We ran r2SCAN meta-GGA on Ta diffusion along the Σ9 (221)[1-10] symmetric tilt grain boundary in fcc Rh (remark: this method missed its lab check) and found that its energy change on segregation from the lowest-energy site in bulk Rh (negative if energetically favourable) is -0.21 eV.